First-principles data

## Ge2Si [No. 156], (0001) biaxial strain, ε = -2.25%
DFT-HSE06 results
theoretical E_g (direct): 1.797 eV